Simulation summary

an α-In2Se3-type monolayer of Ga2S3, at +2% biaxial strain, uniform polarization reversal at fixed lattice, at the transition state
functional: r²SCAN+rVV10
remark: not checked against measurements
shortest Ga-S distance (Ga with 5 neighbors): 2.20 Å
longest Ga-S distance (Ga with 5 neighbors): 3.39 Å